{"formula": "TbCu4In", "sg": "F-43m", "xc": "HSE06", "intrinsic electron or hole concentration at 300 K [per cm³]": 3.7e+19, "intrinsic electron or hole concentration at 600 K [per cm³]": 6.3e+19, "intrinsic electron or hole concentration at 900 K [per cm³]": 1e+20}
{"formula": "Ba2ZnSbP", "sg": "P2_1/m", "xc": "HSE06 + spin-orbit coupling", "intrinsic electron or hole concentration at 600 K [per cm³]": 8.3e+15, "intrinsic electron or hole concentration at 900 K [per cm³]": 3.4e+17}
{"formula": "MgZn2N2", "sg": "P-3m1", "xc": "r2SCAN + spin-orbit coupling", "remark": "The undoped crystal's own electrons and holes change the coefficient by 10 μV/K or more up to 10¹⁸ per cm³ at 600 K and up to 10¹⁹ at 900 K, and the second set's often at heavier doping and lower temperature too. Those values, of which some even have their sign reversed, hang on the gap, and on giving electrons and holes the same relaxation time. r2SCAN usually makes a gap too narrow. HSE06 gives these bands a gap of 1.45 eV", "intrinsic electron or hole concentration at 600 K [per cm³]": 3.2e+16, "intrinsic electron or hole concentration at 900 K [per cm³]": 5.8e+17}
{"formula": "SrGa2As2", "sg": "P2/m", "xc": "HSE06 + spin-orbit coupling", "intrinsic electron or hole concentration at 600 K [per cm³]": 4.5e+15, "intrinsic electron or hole concentration at 900 K [per cm³]": 1.7e+17}
{"formula": "Nb2Ru3Sn2", "sg": "R3m", "xc": "HSE06 + spin-orbit coupling", "intrinsic electron or hole concentration at 600 K [per cm³]": 9.1e+16, "intrinsic electron or hole concentration at 900 K [per cm³]": 1.8e+18}
{"formula": "CdSnGeAsP", "sg": "P1", "xc": "HSE06 + spin-orbit coupling", "intrinsic electron or hole concentration at 300 K [per cm³]": 3.3e+18, "intrinsic electron or hole concentration at 600 K [per cm³]": 1.5e+19, "intrinsic electron or hole concentration at 900 K [per cm³]": 3.5e+19}
{"formula": "SrCaZnAs2", "sg": "Cmc2_1", "xc": "HSE06 + spin-orbit coupling", "intrinsic electron or hole concentration at 600 K [per cm³]": 1.6e+14, "intrinsic electron or hole concentration at 900 K [per cm³]": 1.9e+16}
{"formula": "Ba2ZnAs2", "sg": "Ibam", "xc": "HSE06 + spin-orbit coupling", "intrinsic electron or hole concentration at 600 K [per cm³]": 2e+15, "intrinsic electron or hole concentration at 900 K [per cm³]": 1.6e+17}